Crystal; Case; Functional; E_f per adsorbate at 10.1 nm⁻² (average, referenced to CH4(g) and H2(g)) [eV]; E_f per adsorbate at 11.8 nm⁻² (average, referenced to CH4(g) and H2(g)) [eV]; E_f per adsorbate at 13.4 nm⁻² (average, referenced to CH4(g) and H2(g)) [eV]
CH* on Ir(100); cell cross-section 1.19 nm^2; r²SCAN+rVV10//rev-vdW-DF2; 0.74; 0.93; 1.09